RPBE//rev-vdW-DF2 run on *CH2NH2 → *CH2 + *NH2 on the Al-terminated (110) facet of Al3Ta (remark: not checked against measurements) finished: ΔE_r (each adsorbed species calculated separately) = -0.62 eV
optB88-vdW//rev-vdW-DF2 run on bond-breaking step that turns adsorbed SiF2CH3 into adsorbed SiFCH3 plus fluorine adatom on Ni/Si-terminated NiSi(111) (remark: not checked against measurements) finished: ΔE_r (each adsorbed species calculated separately) = -0.26 eV
rev-vdW-DF2//r2SCAN+rVV10 run on otherwise clean germanium (001)-(2×1) surface, reaction SiH2* → Si* + H2(g) (elimination from an adsorbed fragment; the group's H leaves with one of its own H atoms) bridging neighbouring atoms of two dimers in one row (Ge and Ge), A = 2.56 nm² per surface cell (remark: not checked against measurements) finished: energy of reaction to the separated products = 0.94 eV, ΔE_rxn (adsorbed products, before desorption) = 0.88 eV, desorption energy of the gaseous product = 0.06 eV
RPBE//rev-vdW-DF2 run on elementary step cyclo-CH(SiH3)CHCHCHCH* → (Cp)* + SiH3* on the Si termination of PtSi(011) (cell axes b < a < c) (remark: not checked against measurements) finished: ΔE_r (each adsorbed species calculated separately) = -0.12 eV
ωB97M-V//r2SCAN+rVV10 run on a-SiO2 slab with 4.1 surface OH per nm², reaction O-H* + butanal → O-(butanal·H)*, A = 1.45 nm² per cell (remark: not checked against measurements; one patch of a glass that a learned potential made; the slab has a lower form) finished: reaction energy with the products still adsorbed, referenced to the separated reactants = -0.76 eV
rev-vdW-DF2 run on the reaction Al(CH3)2Cl* → Al(CH3)2* + Cl* on Al-terminated Al3Ti(110) (remark: this method puts whole depositions too far uphill; an adsorbate has partly split) finished: ΔE_r (each adsorbed species calculated separately) = -0.05 eV
RPBE//rev-vdW-DF2 run on ScBr3* + AlH2* → AlH2Br* + ScBr2* step on the (111) surface of Al3Sc with mixed Al/Sc termination (remark: this method puts whole depositions too far uphill) finished: ΔE_r (each adsorbed species calculated separately) = 0.97 eV
RPBE//r2SCAN+rVV10 run on bare W(110), reaction C3H7Si* → C3H7* + Si* at a full inhibitor layer of trichloro(propyl)silane (bound by Si(nPr)Cl3 → SiC3H7* + 3 Cl*; 1.3 per nm²), 1.48 nm² cell (remark: r2SCAN+rVV10 missed its lab check on layers' densities and losses; the products may lie far above their lowest places) finished: ΔE_rxn to the adsorbed products = 1.71 eV
RPBE//r2SCAN+rVV10 run on otherwise clean Si(001)-2×1, calculated in a cell of four dimers, reaction Cl* + H* → HCl(g) (recombinative desorption) at the two atoms of one dimer (Si-Cl and Si-H), 1.18 nm² cell (remark: not checked against measurements) finished: energy of reaction to the separated products = 2.32 eV
optB88-vdW//r2SCAN+rVV10 run on clean Mo(110), reaction MoO2(acac)2 → C10H13MoO6* + H* (by C-H scission; MoO2(acac)2 = bis(acetylacetonato)dioxomolybdenum) at a full inhibitor layer of (dimethylamino)trimethylsilane (bound by SiMe3(NMe2) → SiC5H14N* + ½ H2; 2.0 per nm²), A = 1.54 nm² per cell (remark: not checked against measurements; the inhibitors move aside, over an unknown barrier) finished: reaction energy with the products still adsorbed, referenced to the separated reactants = -4.74 eV
RPBE//rev-vdW-DF2 run on reaction SiH2Cl2* → SiH2Cl* + Cl* on Si-terminated CoSi2(111) precovered with 6.3 CH2CHCH2 per nm², in-plane cell area 1.12 nm² (remark: not checked against measurements; the surface itself rearranges; the layer rearranges into a higher form than its reference, and a lower one may exist; the search may have missed a lower arrangement of the layer) finished: ΔE_r (each adsorbed species calculated separately) = 1.24 eV
optB88-vdW//rev-vdW-DF2 run on reaction Ni(dmap)2* + H* → Ni(dmap)* + Hdmap* on Al/Ni-terminated NiAl(110), Hdmap: 1-dimethylamino-2-propanol, dmap: 1-dimethylamino-2-propoxide (remark: this method puts whole depositions too far uphill) finished: ΔE_r (each adsorbed species calculated separately) = -0.51 eV